Calculated properties

When Al$_3$O$_{12}$Sc$_3$W (R3) is calculated with DFT-HSE06, the calculated widest band gap in the vicinity of the Fermi level is 4.903 eV and the calculated E$_{LUMO}$ − E$_{HOMO}$ is 4.903 eV.
We ran DFT-HSE06 on CoSnZn (Ama2) (remark: doubtful: it includes the strain energy of another functional's geometry) and found that its heat of formation is 0.17 eV/atom.
When the (110) MoTa$_3$W$_2$ surface (P4/mmm) (film thickness 9.1 Å) is calculated with DFT-r2SCAN, the γ$_{surf}$ is 2.97 J m⁻².
We ran DFT (LDA) on a 2D sheet of FGaS (Pnnm) (2-layer) and found that its ionization energy is 8.70 eV.